Computed values

| compound | space group | case | method | remark | result |
|---|---|---|---|---|---|
| one Hf atom on a free-standing trigonal-prismatic (1H) WSe$_{2}$ monolayer with two adjacent Se top-bottom pairs missing | - | - | rev-vdW-DF2 on r2SCAN+rVV10 geometries | the same calculation in r2SCAN+rVV10 missed its lab check | transition-state energy relative to the isolated atom, for passage through the sheet -4.64 eV; energy of the penetration transition state referenced to the adatom on the pristine sheet -3.00 eV |
| (K,Ta)-substituted perovskite BaTiO$_{3}$ with 1 K_Ba and 1 Ta_Ti in a 8-f.u. cell | - | one quasi-random cell, stress-free, space group Cm, pseudocubic axes a ≤ b ≤ c | DFT-LDA | not checked against measurements; includes local shifts around the defects | mean Ti polar displacement along the a axis 0.075 Å; mean polar off-centring of titanium along the b axis 0.075 Å; average c-axis polar displacement of titanium atoms 0.084 Å |
| I(ads) on Ru(0001) with 1.9 C5H4Et(ads) per nm² already present | - | 1.59 nm² cell | rev-vdW-DF2 | - | d$_{min}$(I–Ru), adsorbate I to surface Ru 2.77 Å |
| zinc-blende Si$_{0.5}$Ge$_{0.5}$ | F$\bar{4}$3m, #216 | O$_{\mathrm{i}}$-Ga$_{\mathrm{Si}}$ associate, an ordered alloy, charge -1, Cs symmetry, atom: the defect's O, with 1 Si and 1 Ge as neighbours | r2SCAN meta-GGA | - | Einstein frequency along the stiffest axis (all other atoms fixed) 893 1/cm; single-atom vibrational frequency along the axis of intermediate stiffness with all other atoms frozen 337 1/cm; lowest principal Einstein frequency of the atom with the rest of the lattice held fixed 143 1/cm |
| Mn at the Σ7(321)[$\bar{1}$11] symmetric tilt GB in bcc Mo | - | substituting for Mo, 5.38 solute atoms per nm² | r2SCAN + Landauer transport | this method missed its lab check on pure metals' clean boundaries; the solute changed the boundary's structure; the functionals differ widely on the added resistance; what a magnetic solute adds depends strongly on the functional; the functionals differ on the solute's moment; may not be converged | ΔRA relative to the clean boundary 0.224 fΩ m²; area-normalized resistance 0.990 fΩ m²; average probability of electron reflection 54.1 %; Landauer conductance per unit area 0.5467 ×10¹⁵ S/m² |
| hydroxylated α-cristobalite SiO$_{2}$(101) (single silanols, 4.9 OH/nm²) | - | band of the Si-O stretch of OH bonded to Hf and Si (mixed with the torsion of OH bonded to Si; 2 modes per cell) at the reacting site before the step Hf-O-H* + Ti(OMe)4 → Hf-O-Ti(OMe)3* + MeOH (earlier: HfCl4 binds at O-H and loses Cl as HCl, then H2O replaces the grafted group's Cl with OH, releasing HCl (three times)), 1.6 nm² cell | DFT (PBEsol) | such values missed their lab check in r2SCAN+rVV10 | harmonic band position averaged over modes with intensities as weights 846 1/cm |
| β-Si$_{3}$N$_{4}$ (0001) surface with NH$_{2}$ and NH densities of 6.0 and 6.0 nm⁻², respectively | - | reaction N-H* + Co(iPr-amd)2 → N-Co(iPr-amd)* + HiPr-amd (first ligand exchange; iPr-amd = N,N'-diisopropylacetamidinato), 1.50 nm² cell | RPBE//r2SCAN+rVV10 | r2SCAN+rVV10 missed its lab check on barriers; a higher saddle may lie on the way; a structure isn't fully relaxed | ΔE‡ measured from the infinitely separated reactants 2.69 eV |
| amorphous mixed oxide of indium, gallium and zinc in the atomic proportions 1:3:6 | - | O atom (bonded to 3 Ga at 1.86 to 2.00 Å), defect-free, quenched sample 5 | r2SCAN with semicore states | such values missed their lab check; a learned potential made the glass | ¹⁷O quadrupolar coupling constant C_Q 3.72 MHz |
| uptake of one C$_{6}$H$_{6}$O$_{3}$ by aqueous [WO$_{3}$(OH)]⁻ to form [WO$_{2}$(C$_{6}$H$_{5}$O$_{3}$)(OH)$_{2}$]⁻ | - | ligand, in any protonation state: maltolate | LC-ωPBE-D3(BJ)/SMD//B3LYP-D4 with no outer waters | not checked against measurements, and ωB97M-V/SMD's mean absolute error on binding constants is 9.3 log units | log10 equilibrium constant (25 °C) 2.9 |
| Hf_Zn-doped Zn$_{2}$SnO$_{4}$ (P$_{4122}$) at 12.5% site fraction, 3.1×10²¹ Hf/cm³ | - | periodic array of neutral dopants, site beside 6 O, at the undoped r2SCAN lattice, site symmetry 1, no spin-orbit coupling | r2SCAN meta-GGA | not checked against measurements | computed undoped host band gap 2.006 eV |
| Si/Ti-terminated Ti$_{5}$Si$_{3}$(0001) with adsorbed SiCl$_{3}$CH$_{3}$ | - | - | r2SCAN+rVV10//rev-vdW-DF2 | the same calculation in rev-vdW-DF2 missed its lab check on binding energies; run without spin, with rev-vdW-DF2's change with spin added; the program warned about an electronic state | harmonic free energy of adsorption at 10 Pa and 200 °C 0.19 eV; harmonic free energy of adsorption at 10 Pa and 300 °C 0.44 eV; harmonic free energy of adsorption at 10 Pa and 400 °C 0.69 eV |
| gadolinium-doped Hf$_{0.5}$Zr$_{0.5}$O$_{2}$ in the polar Pca2_1 phase, Gd on 12.5% of cation sites with compensating V_O on 3.12% of O sites | - | (001) film at 0% biaxial strain, one quasi-random Hf14Zr14Gd4O62 cell, uniform polarization reversal with oxygen crossing the cation planes, through Pbcm | DFT (PBEsol) | the same calculation in r2SCAN+rVV10 missed its lab check; real films switch at far lower fields | intrinsic coercive field from max. dE/dP along the path, forward switching 20.7 MV/cm; theoretical intrinsic coercivity from the steepest slope of the polarization-reversal path, backward 28.4 MV/cm |
| reaction Pt(O$_{2}$CH)$_{2}$(g) + e⁻ → Pt(O$_{2}$CH)⁺(g) + O$_{2}$CH(g) + 2e⁻ | - | - | CCSD(T)//ωB97X-D3(BJ) | not checked against measurements | thermodynamic threshold energy at 0 K 13.38 eV |
| acetic acid adsorbed on hydroxylated tetragonal SrTiO3(001), SrO-ended, with 3.3 OH that bridge two Sr and 3.3 lattice OH per nm² | - | coverage 0.83 per nm², reacted: split into C2H3O2 (on Sr) and H (on O), 1 O-H bond opened | ωB97M-V//r2SCAN+rVV10 | not checked against measurements; the real surface's reconstruction is left out; the surface is metastable, as it has a lower form; other products may be lower | reactive adsorption energy from the gas (negative if exothermic) -2.13 eV |
| isolated Ni adatom at the A-type step (square microfacet) of Cu(111) | - | - | transition-state theory on RPBE with r2SCAN+rVV10's prefactor | the same calculation in r2SCAN+rVV10 missed its lab check on barriers | hopping rate per path along the step edge, at its foot, at 25 °C 380000 s⁻¹; hopping rate per path along the step edge, at its foot, at 100 °C 9.8e+06 s⁻¹; hopping rate per path along the step edge, at its foot, at 250 °C 4.1e+08 s⁻¹; hopping rate per path along the step edge, at its foot, at 400 °C 3.2e+09 s⁻¹ |
| sapphire (Al$_{2}$O$_{3}$) | - | Cd$_{\mathrm{Al}}$, charge +1, spin 1, about C3 symmetry, nucleus: Al with 6 O at 1.82 to 1.96 Å, 1.9 Å from the atom with the most spin, mean of 3 alike | HSE06 hybrid DFT | the isotropic part lacks core polarization | a$_{iso}$(²⁷Al) -6.22 MHz; b(²⁷Al) = (A$_{∥}$ − A$_{iso}$)/2 -0.26 MHz |
| HCOO/Ir(211) with 1.6 acac nm⁻² preadsorbed | - | 1.82 nm² cell, acac: acetylacetonate | rev-vdW-DF2 | the layer rearranges into a lower form than its reference; the search may have missed a lower arrangement of the layer | d$_{min}$(O–Ir), adsorbate O to surface Ir 2.08 Å; adsorbate O–C bond length 1.27 Å; adsorbate C–H bond length 1.10 Å |
| Si | Fd-3m | O on Si's site at the 90° Shockley partial, Burgers vector 1/6⟨112⟩, line along ⟨110⟩, glide plane (111), core structure: glide set, with the single-period reconstruction, one defect per 15.4 Å of line | r2SCAN meta-GGA | - | shortest bond length of O at the dislocation core in the 0 charge state 1.69 Å; q_Löwdin(O) at the dislocation core, defect charge q = 0 -0.77 e; distance of the lowest-energy site from the dislocation core centre, charge state 0 2.1 Å; excess Voronoi volume, in the undecorated dislocation core, of the lowest-energy site for defect charge 0 -1.2 % |
| alpha-GaN | - | Va$_{\mathrm{Ga}}$-Be$_{\mathrm{Ga}}$ associate, charge -1, spin 3/2, about C1 symmetry, nucleus: Ga with 4 N at 1.93 to 1.96 Å, 4.75 Å from the atom with the most spin | r2SCAN on HSE06 geometries | the isotropic part lacks core polarization; in a test radical the isotropic part was over 25% off the all-electron value | gallium-69 contact hyperfine constant -32.5 MHz; anisotropic part (A∥ − a$_{iso}$)/2 of the ⁶⁹Ga hyperfine interaction 0.40 MHz |
| SiC | F$\bar{4}$3m, #216 | B_Si substitutional defect at a 90° Shockley partial with C core, Burgers vector 1/6⟨112⟩, line along ⟨110⟩, glide plane (111), core structure: glide set, with the double-period reconstruction, one defect per 12.3 Å of line | HSE06 on r2SCAN geometries | the same calculation in r2SCAN missed its lab check in Si | E$_{b}$ to the dislocation (E$_{b}$ > 0 attractive), E$_{F}$ at midgap, q$_{core}$ = 0, q$_{bulk}$ = -1 0.79 eV; defect–dislocation interaction energy at defect charge q = +1, with attraction counted as positive 2.67 eV; defect–dislocation interaction energy at defect charge q = 0, with attraction counted as positive 1.51 eV; defect–dislocation interaction energy at defect charge q = -1, with attraction counted as positive 0.54 eV |
| hydroxylated hexagonal La$_{2}$O$_{3}$(0001) (10.0 OH/nm²) | - | C atom (in C2H3O2; bonded to 2 O and C) of reacted acetic acid (split into C2H3O2 (on La) and H (on O)), coverage 0.83 per nm² | r2SCAN ΔSCF on r2SCAN+rVV10 geometries | its lab check passed, but had no case like this; one of several forms of this termination; the surface is metastable, as it has a lower form; other products may be lower; a little less sure, as it converged slowly | C 1s core-level binding energy (CLBE, from the surface's pre-adsorption vacuum level, aligned to one measured peak) 292.39 eV |
| GaAs (F-43m) with F on 3.12% of the As sites (6.9×10²⁰ cm⁻³) | - | periodic array of neutral dopants, at the undoped r2SCAN lattice, second-lowest competing form, site symmetry -43m | r2SCAN meta-GGA | not checked against measurements | energy relative to the favored configuration with site symmetry mm2 0.86 eV; interatomic distance from F averaged over its first nearest neighbors (1NN) 2.337 Å; F off-center displacement 0.00 Å |
| hydroxylated ($\bar{1}$11) surface of monoclinic ZrO$_{2}$ with 4.5 bridging OH groups per nm² | - | surface Zr atom (bonded to 6 O; 1.3 Å below the adsorbate-free surface's top heavy atom) beside the adsorbed product of the step O-H* + (O)2Zr(C5H5)(NMe2)* → (O)3Zr(C5H5)* + HNMe2 (earlier: ZrCp(NMe2)3 binds at O-H and loses NMe2 as HNMe2, then the grafted group loses NMe2 as HNMe2 to another O-H), coverage 0.75 per nm² | HSE06 ΔSCF on r2SCAN+rVV10 geometries | its lab check passed, but had no case like this; the product may have lower forms; less sure for a transition metal in a compound | zirconium 3d5/2 core-electron binding energy shift (ΔCEBE) from the same level in the substrate -0.07 eV |
| cubic Y$_{2}$O$_{3}$ | Ia$\bar{3}$, #206 | H$_{\mathrm{i}}$-Hf$_{\mathrm{Y}}$ associate, charge 0, C1 symmetry, local vibrational mode: the 2nd highest of 3 | r2SCAN meta-GGA | - | proportion of the vibrational mode's kinetic energy localised on the hydrogen of the defect 0.97; angle of the mode eigenvector to a ⟨111⟩ axis at the defect's hydrogen atom 16 deg |